First-principles data

With r2SCAN, we obtain for Co8Mn7CrS16 (space group P-4) an E$_{f}$ of -0.77 eV per atom.
Calculations on Ta5WCrC5 (space group P4/nmm) with r2SCAN yield an E$_{f}$ of -0.56 eV per atom.
Calculations on Ga$_{3}$Hf$_{6}$Ge$_{8}$ (space group P1) with a learned potential, on a structure that the potential relaxed and DFT didn't yield a MLIP-relaxed volume (no DFT relaxation) of 18.25 Å³ per atom, a formation energy from a machine-learning potential on its own relaxed structure without DFT relaxation of -0.491 eV per atom and a MLIP energy above competing phases (MLIP-relaxed structure, no DFT relaxation) of 85 meV per atom.
Calculations on Na$_{2}$B$_{5}$C$_{2}$N$_{3}$ (space group C222$_{1}$) with r2SCANh yield a theoretical minimum direct band gap of 2.44 eV, a volumetric mass density of 2.12 g/cm³ and an E$_{compound}$ − E$_{competing}$ phases of -3 meV per atom.